{"compound": "TiSi", "space_group": "Pnma, no. 62", "system": "vanadium diffusing by the vacancy mechanism, on the Ti site, paired with a V_Ti, axes b < c < a", "method": "optB86b-vdW on r2SCAN geometries", "remark": "not checked against measurements; activation energies built on it missed their lab check", "diffusion barrier along [010] [eV]": 3.37, "upper-bound activation energy for migration in three dimensions [eV]": 3.55, "energy of the highest solute–vacancy exchange transition state above the lowest-energy solute–vacancy pair [eV]": 3.40}
{"compound": "RuSi", "space_group": "Pm-3m, no. 221", "system": "Mo diffusing by the vacancy mechanism, Si-site substitutional–vacancy pair, vacancy also on the Si site", "method": "PBEsol on r2SCAN geometries", "remark": "not checked against measurements; an upper bound; activation energies built on it missed their lab check", "3D migration barrier [eV]": 3.24, "energy of the highest solute–vacancy exchange transition state above the lowest-energy solute–vacancy pair [eV]": 2.24}
{"compound": "NbB2", "space_group": "P6/mmm, no. 191", "system": "Al_i diffusion", "method": "RPBE on r2SCAN geometries", "remark": "not checked against measurements", "in-plane migration barrier, (001) plane [eV]": 3.42, "upper-bound activation energy for migration in three dimensions [eV]": 3.58, "highest saddle-point energy along the Al diffusion path relative to bulk Al [eV]": 11.20, "energy of the true interstitial relative to the lowest-energy configuration, in which it occupies a host site [eV]": 3.21, "Em for the direct interstitial mechanism, solute never residing on a host site [eV]": 0.29}
{"compound": "diffusion of the interstitial C along the coincidence interface of C54 TiSi2(001) with Ti-terminated TiN(111)", "system": "7:19 commensurate surface cells, twist angle 4.2°, in-plane strains of -3.1% and -3.6% in TiN, axes chosen so that a < b < c", "method": "RPBE", "remark": "the same calculation in r2SCAN missed its lab check; an idealized interface; the host has moments that may be an artifact; not relaxed in its magnetic state; the interface was relaxed in a higher electronic state", "diffusion barrier along [110] [eV]": 1.56, "migration energy barrier for the in-plane direction perpendicular to [110] [eV]": 1.56, "lowest-direction migration energy relative to bulk [eV]": 0.72, "migration barrier in the easiest direction minus the bulk's, plus the segregation energy [eV]": -1.61}
{"compound": "diffusion of the N self-interstitial along the Σ11 (113)[1-10] symmetric tilt grain boundary in rock-salt TiN", "method": "r2SCAN", "remark": "not checked against measurements", "diffusion barrier along [1-10] [eV]": 0.88, "diffusion barrier along [33-2] [eV]": 2.34, "lowest-direction migration energy relative to bulk [eV]": 0.24, "migration barrier in the easiest direction minus the bulk's, plus the segregation energy [eV]": -5.07}
{"compound": "Ni2Si", "space_group": "Pnma, no. 62", "system": "Fe_i diffusion, b is the shortest and c the longest lattice vector", "method": "optB86b-vdW on r2SCAN geometries", "remark": "not checked against measurements", "diffusion barrier along [010] [eV]": 0.76, "in-plane migration barrier, (001) plane [eV]": 0.80, "3D migration barrier [eV]": 0.84, "highest saddle-point energy along the Fe diffusion path relative to bulk Fe [eV]": 3.96, "energy of the true interstitial relative to the lowest-energy configuration, in which it occupies a host site [eV]": 0.33, "Em for the direct interstitial mechanism, solute never residing on a host site [eV]": 1.18}
{"compound": "fluorite CaF2", "system": "Hf_i diffusion, path: the lowest for long-range travel, charge +2", "method": "r2SCAN", "remark": "not checked against measurements", "diffusion energy barrier [eV]": 2.82}
{"compound": "diffusion of the pair of substitutional Sb and a vacancy on Si sites in bulk fluorite NiSi2", "method": "RPBE", "remark": "not checked against measurements", "energy barrier for migration [eV]": 1.36}
{"compound": "diffusion of the pair of substitutional Ru and a vacancy on Al sites along the Σ3 (112)[1-10] symmetric tilt grain boundary in L12 Al3Sc", "method": "PBEsol", "remark": "not checked against measurements", "diffusion barrier along [1-10] [eV]": 1.27, "diffusion barrier along [11-1] [eV]": 1.59, "lowest-direction migration energy relative to bulk [eV]": -0.73, "migration barrier in the easiest direction minus the bulk's, plus the segregation energy [eV]": -1.02}
{"compound": "TiB2", "space_group": "P6/mmm", "system": "Os migration by the interstitial mechanism", "method": "PBEsol on r2SCAN geometries", "remark": "not checked against measurements", "in-plane migration barrier, (001) plane [eV]": 1.05, "3D migration barrier [eV]": 2.12, "energy of the true interstitial relative to the lowest-energy configuration, in which it occupies a host site [eV]": 0.69, "Em for the direct interstitial mechanism, solute never residing on a host site [eV]": 0.37}
{"compound": "Ta", "space_group": "P42/mnm, no. 136", "system": "Ir_i diffusion", "method": "PBEsol on r2SCAN geometries", "remark": "not checked against measurements; activation energies built on it missed their lab check", "diffusion barrier along [001] [eV]": 0.87, "3D migration barrier [eV]": 1.15}
{"compound": "diffusion of the pair of substitutional Ti and a vacancy on Ni sites along the Σ7 (321)[-111] symmetric tilt grain boundary in CsCl-type NiAl", "method": "r2SCAN", "remark": "not checked against measurements", "diffusion barrier along [-111] [eV]": 2.59, "diffusion barrier along [1-45] [eV]": 2.99, "lowest-direction migration energy relative to bulk [eV]": -0.28, "migration barrier in the easiest direction minus the bulk's, plus the segregation energy [eV]": -1.49}
{"compound": "diffusion of the pair of substitutional Cl and a vacancy on Ni sites along the coincidence interface of NiAl(110) with O-terminated α-quartz SiO2(0001)", "system": "15:8 surface unit cells, twist angle 30°, in-plane strain in SiO2 of 2.9% and 0.8%", "method": "RPBE", "remark": "the same calculation in r2SCAN missed its lab check; an idealized interface; a lower path may exist", "diffusion barrier along [001] [eV]": 2.41, "lowest-direction migration energy relative to bulk [eV]": -0.17, "migration barrier in the easiest direction minus the bulk's, plus the segregation energy [eV]": -5.47}
{"compound": "AlTa2C", "space_group": "P63/mmc, no. 194", "system": "Mo_i diffusion", "method": "optB86b-vdW on r2SCAN geometries", "remark": "not checked against measurements", "in-plane migration barrier, (001) plane [eV]": 0.99, "upper-bound activation energy for migration in three dimensions [eV]": 8.22, "highest saddle-point energy along the Mo diffusion path relative to bulk Mo [eV]": 3.68}
{"compound": "Al2Au", "space_group": "Fm-3m, no. 225", "system": "Zr diffusing by the vacancy mechanism, Al-site substitutional–vacancy pair, vacancy also on the Al site", "method": "PBEsol on r2SCAN geometries", "remark": "not checked against measurements; activation energies built on it missed their lab check", "3D migration barrier [eV]": 0.90, "energy of the highest solute–vacancy exchange transition state above the lowest-energy solute–vacancy pair [eV]": 0.63}
{"compound": "BN", "space_group": "F-43m, no. 216", "system": "Sn_i diffusion, path: the lowest for long-range travel, charge +2", "method": "r2SCAN", "remark": "not checked against measurements", "diffusion energy barrier [eV]": 7.05}
{"compound": "V2N", "space_group": "P-31m, no. 162", "system": "Li_i diffusion", "method": "optB86b-vdW on r2SCAN geometries", "remark": "not checked against measurements", "3D migration barrier [eV]": 1.09, "highest saddle-point energy along the Li diffusion path relative to bulk Li [eV]": 4.72}
{"compound": "IrAl3", "space_group": "P63/mmc, no. 194", "system": "V_Ir", "method": "r2SCAN", "remark": "this method missed its lab check on diffusion in compounds; its lowest form is Al vacancy plus Al on Ir's site; a lower path may exist; may depend on the cell's size; may not be converged with the cell's size; uses lower magnetic states in which it wasn't relaxed; the crystal distorts easily, so it may depend on the cell", "activation energy for migration within the ab plane [eV]": 3.27, "energy of the saddle point for in-plane (basal) diffusion above the unreconstructed defect configuration [eV]": 3.22, "c-axis migration barrier [eV]": 3.41, "diffusion barrier along [001] with the lowest metastable state along the pathway as the energy zero [eV]": 3.29, "energy of the saddle point for c-axis diffusion above the unreconstructed defect configuration [eV]": 3.36}
{"compound": "diffusion of the Ge interstitial or interstitialcy along the Σ13 (510)[001] symmetric tilt grain boundary in diamond-cubic Si", "system": "q = 0", "method": "DD-PBE0", "remark": "not checked against measurements", "diffusion barrier along [001] [eV]": 0.81, "diffusion barrier along [1-50] [eV]": 1.04, "lowest-direction migration energy relative to bulk [eV]": 0.26, "migration barrier in the easiest direction minus the bulk's, plus the segregation energy [eV]": -1.44}
{"compound": "AlRu", "space_group": "Pm-3m, no. 221", "system": "Cr diffusing by the vacancy mechanism, Al-site substitutional–vacancy pair, vacancy also on the Al site", "method": "optB86b-vdW on r2SCAN geometries", "remark": "not checked against measurements; activation energies built on it missed their lab check", "3D migration barrier [eV]": 3.36, "energy of the highest solute–vacancy exchange transition state above the lowest-energy solute–vacancy pair [eV]": 3.36}
{"compound": "AlSc", "space_group": "Pm-3m, no. 221", "system": "Mn diffusing by the vacancy mechanism, Al-site substitutional–vacancy pair, vacancy also on the Al site", "method": "r2SCAN", "remark": "not checked against measurements; the whole cell distorts, so it may depend on the cell's size; an upper bound; activation energies built on it missed their lab check", "3D migration barrier [eV]": 2.76, "energy of the highest solute–vacancy exchange transition state above the lowest-energy solute–vacancy pair [eV]": 1.41}
{"compound": "diffusion of the Al self-interstitial along the coincidence interface of IrAl(110) with O-terminated α-quartz SiO2(0001)", "system": "matched at 10:6 surface cells, rotated by 0°, SiO2 strained by 1.4% and -0.6%", "method": "RPBE", "remark": "the same calculation in r2SCAN missed its lab check; an idealized interface", "diffusion barrier along [001] [eV]": 2.19, "diffusion barrier along [1-10] [eV]": 1.90, "lowest-direction migration energy relative to bulk [eV]": 1.40, "migration barrier in the easiest direction minus the bulk's, plus the segregation energy [eV]": -7.75}
{"compound": "TiAl3", "space_group": "I4/mmm", "system": "W migration by the vacancy mechanism, starting from W on Al's site and a vacancy of Al, whose lowest pair has W moved to Ti's site", "method": "optB86b-vdW on r2SCAN geometries", "remark": "not checked against measurements; a lower, disordered structure isn't counted; an upper bound; activation energies built on it missed their lab check", "in-plane migration barrier, (001) plane [eV]": 1.37, "upper-bound activation energy for migration in three dimensions [eV]": 2.02, "energy of the highest solute–vacancy exchange transition state above the lowest-energy solute–vacancy pair [eV]": 1.31}
{"compound": "AlRh", "space_group": "Pm-3m, no. 221", "system": "Ni diffusing by the vacancy mechanism, Al-site substitutional–vacancy pair, vacancy also on the Al site", "method": "RPBE on r2SCAN geometries", "remark": "not checked against measurements; activation energies built on it missed their lab check", "3D migration barrier [eV]": 2.56, "energy of the highest solute–vacancy exchange transition state above the lowest-energy solute–vacancy pair [eV]": 2.56}
{"compound": "TaB2", "space_group": "P6/mmm, no. 191", "system": "Au diffusing by the vacancy mechanism, Ta-site substitutional–vacancy pair, vacancy also on the Ta site", "method": "optB86b-vdW on r2SCAN geometries", "remark": "not checked against measurements; activation energies built on it missed their lab check", "in-plane migration barrier, (001) plane [eV]": 5.61, "upper-bound activation energy for migration in three dimensions [eV]": 7.84, "energy of the highest solute–vacancy exchange transition state above the lowest-energy solute–vacancy pair [eV]": 5.61}
{"compound": "Al3Ni2", "space_group": "P-3m1, no. 164", "system": "V_Al migration, host-atom diffusion", "method": "optB86b-vdW on r2SCAN geometries", "remark": "not checked against measurements; activation energies built on it missed their lab check", "in-plane migration barrier, (001) plane [eV]": 0.56, "upper-bound activation energy for migration in three dimensions [eV]": 0.89}
{"compound": "Al3Ni5", "space_group": "Cmmm, no. 65", "system": "Al_i, cell chosen so that a < b", "method": "r2SCAN", "remark": "this method missed its lab check on diffusion in compounds; its lowest form is Al on Ni's site plus Ni interstitial; a lower path may exist; the path runs obliquely to this direction", "migration energy along the b axis [eV]": 1.52, "b-axis diffusion activation energy, E_f + Em, stoichiometric crystal at 300 °C [eV]": 5.59}
{"compound": "tetragonal GeO2", "system": "Sb_i diffusion, path: the lowest for long-range travel, charge +3", "method": "PBEsol", "remark": "not checked against measurements", "diffusion energy barrier [eV]": 2.12}
{"compound": "diffusion of the substitutional S–V_Ir complex along the [1-10]-axis Σ3 (112) symmetric tilt grain boundary of IrAl (CsCl type)", "method": "r2SCAN", "remark": "not checked against measurements; a path might leave an antisite behind; a lower path may exist", "diffusion barrier along [11-1] [eV]": 4.83, "lowest-direction migration energy relative to bulk [eV]": -0.60, "migration barrier in the easiest direction minus the bulk's, plus the segregation energy [eV]": -1.77}
{"compound": "AlTi2N", "space_group": "P63/mmc, no. 194", "system": "Rh_i diffusion", "method": "RPBE on r2SCAN geometries", "remark": "not checked against measurements", "in-plane migration barrier, (001) plane [eV]": 0.26, "upper-bound activation energy for migration in three dimensions [eV]": 7.82, "highest saddle-point energy along the Rh diffusion path relative to bulk Rh [eV]": 0.98}
{"compound": "NbN", "space_group": "P-6m2, no. 187", "system": "Cd diffusing by the vacancy mechanism, N-site substitutional–vacancy pair, vacancy also on the N site", "method": "PBEsol on r2SCAN geometries", "remark": "not checked against measurements; an upper bound; a structure wasn't relaxed in its final electronic state; activation energies built on it missed their lab check", "in-plane migration barrier, (001) plane [eV]": 2.77, "upper-bound activation energy for migration in three dimensions [eV]": 4.28, "energy of the highest solute–vacancy exchange transition state above the lowest-energy solute–vacancy pair [eV]": 1.35}
{"compound": "diffusion of the pair of substitutional Si and a vacancy on Ta sites along the (0001) twin boundary in WC-type TaN", "method": "PBEsol", "remark": "not checked against measurements", "diffusion barrier along [11-20] [eV]": 3.70, "diffusion barrier along [-1100] [eV]": 3.70}